DD-PBE0 on HSE06 geometries run on beta-Ga2O3 [C2/m, #12], gold replacing gallium (Au_Ga), charge -1, spin 1/2, on the Ga site with 6 O at a mean 2.00 Å, about C1 symmetry, nucleus: O with 3 Ga at 1.85 to 2.08 Å and 1 Au at 2.17 Å, 2.17 Å from the atom with the most spin finished: isotropic hyperfine parameter a for ¹⁷O = -63.3 MHz, ¹⁷O anisotropic HFCC A_aniso (A∥ = A_iso + 2A_aniso) = -17.7 MHz, ¹⁷O nuclear quadrupole coupling e²Qq/h = -1.95 MHz, ∫(ρ↑ − ρ↓) dV over the atom's Voronoi cell = 0.103 electrons